crystal & space group & method & result \\
\hline
GaB₂P₃ & Imm2 & r²SCAN & hole conductivity effective mass (directional harmonic mean) 0.272 m_0 \\
In₅AlP₄As₂ & P3m1 & PBEsol & hole conductivity effective mass (directional harmonic mean) 0.142 m_0; G_Hill 31.52 GPa; Young's modulus E in the Hill approximation 81.49 GPa; elastic modulus C11 111.0 GPa; elastic modulus C12 47.74 GPa \\